| Formula | Symmetry | Case | Method | Remark | Result |
|---|---|---|---|---|---|
| AlBN2 | Cm | (001)-plane biaxial strain: +1%, cell clamped out of plane | PBE | - | strain energy 2.769 meV per atom; average in-plane stress (σxx + σyy)/2 (tensile > 0) 5.158 GPa |
| Cd2Hg2S3Se | P3m1 | -2% (10-10) biaxial strain | PET-OMat-S (machine-learned potential) | - | strain energy 4.862 meV per atom; average in-plane stress (σxx + σyy)/2 (tensile > 0) -1.416 GPa |
| NbRu3O8 | Cmmm | -4.5% strain along the [100] axis, no transverse cell relaxation | PBE | doubtful | strain energy 40.72 meV per atom |
| CsO3Cl | Pnma | +3.6% (001) biaxial strain | PET-OMat-S (machine-learned potential) | - | strain energy 2.417 meV per atom; average in-plane stress (σxx + σyy)/2 (tensile > 0) 0.390 GPa |
| NbSiC2 | P3m1 | +2% (0001) biaxial strain | PET-MAD-S 1.6 (machine-learned potential) | - | strain energy 10.09 meV per atom; average in-plane stress (σxx + σyy)/2 (tensile > 0) 6.578 GPa |
| MgZnO2 | P-6m2 | uniaxial strain ∥ [0001]: +0.8% | PET-OMAD-S (machine-learned potential) | - | strain energy 0.363 meV per atom; σ (uniaxial, tension positive) 1.269 GPa |
| KBa4Sb3O | I4/mcm | -2.25% (010) biaxial strain | r2SCAN | - | strain energy 6.608 meV per atom; average in-plane stress (σxx + σyy)/2 (tensile > 0) -1.329 GPa |
| Cd4P6ICl | C2 | +0.8% (010) biaxial strain | CHGNet 0.3.0 (machine-learned potential) | - | strain energy 0.269 meV per atom; average in-plane stress (σxx + σyy)/2 (tensile > 0) 0.223 GPa |
| baddeleyite-type HfO2 | - | -3% (100) biaxial strain | PBE | - | strain energy 28.16 meV per atom; average in-plane stress (σxx + σyy)/2 (tensile > 0) -12.46 GPa |
| Ca3CTe | Pm-3m | -1.5% uniaxial strain along [001] | PET-MAD-S 1.6 (machine-learned potential) | - | strain energy 1.886 meV per atom; σ (uniaxial, tension positive) -1.647 GPa |
| CaO | - | (001)-plane biaxial strain: +3%, cell clamped out of plane | PET-MAD-S 1.6 (machine-learned potential) | - | strain energy 18.59 meV per atom; average in-plane stress (σxx + σyy)/2 (tensile > 0) 6.603 GPa |
| cubic BaSnO3 | Pm-3m | +1.5% uniaxial strain along [110], other dimensions held | rigid-ion Morse (force field) | - | strain energy 2.669 meV per atom; σ (uniaxial, tension positive) 3.996 GPa |
| Ti4AlN3 MAX phase | - | +1% (0001) biaxial strain | GFN1-xTB (tight binding) | - | strain energy 2.376 meV per atom; average in-plane stress (σxx + σyy)/2 (tensile > 0) 3.506 GPa |
| PtSe2 | - | sheet, -1% biaxial strain in its plane | SevenNet-0 (machine-learned potential) | - | strain energy 0.748 meV per atom; average in-plane stress σ2D (+ tensile, − compressive) -0.294 N/m |
| CrPt2CoO4 | P-1 | +0.8% (010) biaxial strain | PBEsol | doubtful | strain energy 1.785 meV per atom |
| MnFe3Ni4 | I4/mmm | uniaxial strain ∥ [001]: +1.5% | MEAM (force field) | - | strain energy 1.461 meV per atom; σ (uniaxial, tension positive) 2.707 GPa |
| MgAlPO5 | P21/c | sheared by +2.25% between the [010] and [001] axes | PET-OMat-S (machine-learned potential) | - | strain energy 0.938 meV per atom; shearing stress (τ) 1.022 GPa |
| Al2AsSb | P3m1 | (0001)-plane biaxial strain: -3%, cell clamped out of plane | r2SCAN | - | strain energy 24.58 meV per atom; average in-plane stress (σxx + σyy)/2 (tensile > 0) -5.362 GPa |
| MgZnTe2 | R3m | -1.5% strain along the [11-20] axis, no transverse cell relaxation | PBEsol | - | strain energy 1.562 meV per atom; σ (uniaxial, tension positive) -1.039 GPa |
| SnSiO4 | P21 | -1.5% (010) biaxial strain | PBEsol | - | strain energy 1.528 meV per atom; average in-plane stress (σxx + σyy)/2 (tensile > 0) -0.758 GPa |
| 33R-SiC | - | +3% strain along the [11-20] axis, no transverse cell relaxation | MEAM (force field) | - | strain energy 12.18 meV per atom; σ (uniaxial, tension positive) 12.30 GPa |
| 6H-ZnS | P63mc | uniaxial strain ∥ [0001]: -4.5% | PBE | - | strain energy 14.86 meV per atom; σ (uniaxial, tension positive) -5.160 GPa |
| InGaAsSb | Pmm2 | uniaxial strain ∥ [100]: +2.4% | PET-OMAD-S (machine-learned potential) | - | strain energy 3.354 meV per atom; σ (uniaxial, tension positive) 1.521 GPa |
| Cd2SeTe | Cm | (001)-plane biaxial strain: +2%, cell clamped out of plane | bond-order (force field) | - | strain energy 7.436 meV per atom; average in-plane stress (σxx + σyy)/2 (tensile > 0) 1.860 GPa |
| Ge5Si3 | Pmm2 | uniaxial strain ∥ [100]: -1.5% | PBEsol | - | strain energy 2.167 meV per atom; σ (uniaxial, tension positive) -2.148 GPa |
| CoAg | P3m1 | -1.5% (0001) biaxial strain | EAM (force field) | - | strain energy 5.378 meV per atom; average in-plane stress (σxx + σyy)/2 (tensile > 0) -4.143 GPa |
| GaAs | - | -1.5% (001) biaxial strain | optB88-vdW | - | strain energy 3.729 meV per atom; average in-plane stress (σxx + σyy)/2 (tensile > 0) -1.650 GPa |
| Cu2InGaSe4 | I-4 | sheared by +1.5% between the [001] and [100] axes | LDA | - | strain energy 0.586 meV per atom; shearing stress (τ) 0.568 GPa |
| FePb2TaO6 | Fm-3m | +2% biaxial strain in the (111) plane | PET-OMat-S (machine-learned potential) | - | strain energy 4.540 meV per atom; average in-plane stress (σxx + σyy)/2 (tensile > 0) 2.696 GPa |
| Fe6PtNi | P4/mmm | -0.5% uniaxial strain along [100] | EAM (force field) | - | strain energy 0.197 meV per atom; σ (uniaxial, tension positive) -1.104 GPa |
| cubic BaTiO3 | Pm-3m | +1.6% biaxial strain in the (001) plane, other dimensions held | PBEsol | - | strain energy 7.600 meV per atom; average in-plane stress (σxx + σyy)/2 (tensile > 0) 6.230 GPa |
| Ga2PAs | Cm | uniaxial strain ∥ [100]: +1.5% | PBEsol | - | strain energy 1.667 meV per atom; σ (uniaxial, tension positive) 1.787 GPa |